DFT results

Within hybrid DFT (HSE06), rhombohedral Pb2TlRbCl6 (R3, No. 146) is found to have an average volume per atom of 35.0 A^3/atom.

orthorhombic MoHf2N (Immm, No. 71) was studied in PET-OMat-S (machine-learned potential), where its average volume per atom equals 16.1 A^3/atom.

Within PET-OMat-S (machine-learned potential), GaAl2P3 (P3m1) (at 4 GPa) is found to have an average volume per atom of 19.9 A^3/atom.

Within MACE-MPA-0 (machine-learned potential), rhombohedral Zn7Se6Te (R3m, No. 160) is found to have an average volume per atom of 24.6 A^3/atom.

Within DFT (PBEsol), cubic Au7Si (Fm-3m, No. 225) is found to have an average volume per atom of 16.8 A^3/atom.

Ba3CaBe2N4 (Amm2) was studied in hybrid DFT (HSE06), where its average volume per atom equals 19.0 A^3/atom.

Within DFT (PBEsol), tetragonal AlBa2O3Br (P4/nmm, No. 129) is found to have an average volume per atom of 18.0 A^3/atom.

Within WC, tetragonal AlInLa2 (P4/mmm, No. 123) is found to have an average volume per atom of 28.6 A^3/atom.